First-principles data

Compound; Symmetry; Case; Theory; Remark; Result
RbKMg₂BiSb; Amm2; -; PBEsol; -; mean atomic volume 33.3 Å³ per atom
Ba2UP2O10; C2/m; -; revTPSS; -; computed smallest valence-to-conduction band gap at the same k-point 2.307 eV
NiIrCu6; P4/mmm; +2% biaxial strain in the (001) plane; r2SCAN; -; mean atomic volume 11.8 Å³ per atom
CoGe₂ (cobalt digermanide); P4₂/mnm; -; AM05; -; density of states N(E) averaged over approximately EF ± 0.2 eV 0.493 states/eV per atom
HfAuMn; I4mm; in the HfPdMn lattice; r2SCAN; -; computed VBM–CBM gap 0.00 eV
Li₃Zn; Fm-3m; -; HSE06; -; "density of states N(E) averaged over approximately EF ± 0.2 eV 0.384 states/eV per atom; average band velocity magnitude at EF 8.855 10⁵ m/s"
In₃GaPAs₃; Cm; +2% (001) biaxial strain; HSE06; -; computed smallest valence-to-conduction band gap at the same k-point 0.400 eV
W₈Pt; I4/mmm; -; PBEsol; -; bulk modulus K 314 GPa
W₂RuNi; P4/mmm; -; PET-OMat-S (machine-learned potential); -; bulk modulus K 275 GPa
SrPtO3; P63/mmc; -; HSE06; -; formation energy -1.46 eV atom⁻¹
Hf₆SnBi₂; P-62m; P-62m ordered phase, 50% dissimilar pairs; HSE06; -; computed VBM–CBM gap 0.00 eV
C₁₄H₈N₂; P2₁; -; rVV10; doubtful: two programs disagree under rVV10; hole effective mass (harmonic mean over directions) 2.806 m₀